Calculated properties

Task: estimate the r²SCAN+U result for the random-alloy phase of Ta2V0.667Ni0.333O6 (space group #136).
Answer: avg. NN spacing (V–O) 2.12 Å and avg. NN spacing (Ni–O) 2.09 Å

Task: estimate the r2SCAN result for a random alloy of BeTe0.492Se0.508 (space group F-43m).
Answer: avg. NN spacing (Be–Te) 2.42 Å and avg. NN spacing (Be–Se) 2.27 Å

Q: What does r2SCAN give for the random-alloy phase of Mo3Ge0.5Ga0.5 (space group #223)?
A: The avg. NN spacing (Mo–Ge) is 2.76 Å and the avg. NN spacing (Mo–Ga) is 2.76 Å.

Task: estimate the r²SCAN+U result for the random-alloy phase of BaCr0.25Co0.75P2O7 (space group #2).
Answer: avg. NN spacing (Cr–O) 2.11 Å and avg. NN spacing (Co–O) 2.07 Å

Task: estimate the r²SCAN+U result for the random-alloy phase of ZnV0.5Cr1.5O4 (space group #227).
Answer: avg. NN spacing (V–O) 2.02 Å and avg. NN spacing (Cr–O) 2.00 Å

Q: What does r2SCAN give for the random-alloy phase of Ga0.875Fe0.125As (space group #216) (remark: HSE06's gap comes out narrower than the semilocal one, so one of them is wrong)?
A: The avg. NN spacing (Ga–As) is 2.46 Å and the avg. NN spacing (Fe–As) is 2.43 Å.

Task: estimate the r²SCAN+U result for a random alloy of SrV0.5Ge0.5O3 (space group Pm-3m).
Answer: avg. NN spacing (V–O) 1.93 Å and avg. NN spacing (Ge–O) 1.90 Å

Task: estimate the r2SCAN result for the random-alloy phase of Lu0.9Bi0.1VO4 (space group #88).
Answer: avg. NN spacing (Lu–O) 2.32 Å and avg. NN spacing (Bi–O) 2.42 Å

Q: What does r2SCAN give for a random alloy of Nb2Al0.5Ga0.5C (space group P63/mmc)?
A: The avg. NN spacing (Nb–Al) is 2.85 Å, the avg. NN spacing (Nb–Ga) is 2.85 Å, the mean nearest-neighbour Al–Al distance is 3.10 Å, the avg. NN spacing (Al–Ga) is 3.12 Å and the mean nearest-neighbour Ga–Ga distance is 3.15 Å.

Q: What does r²SCAN+rVV10 give for the random-alloy phase of PbTe0.886S0.114 (space group #225)?
A: The avg. NN spacing (Pb–Te) is 3.24 Å and the avg. NN spacing (Pb–S) is 3.07 Å.

Q: What does r²SCAN+U give for a random alloy of LuV0.5Ni0.5O3 (space group Pnma)?
A: The avg. NN spacing (V–O) is 1.95 Å and the avg. NN spacing (Ni–O) is 2.06 Å.

Task: estimate the r2SCAN result for the random-alloy phase of GdTa0.75Nb0.25O4 (space group #15).
Answer: avg. NN spacing (Ta–O) 1.90 Å and avg. NN spacing (Nb–O) 1.89 Å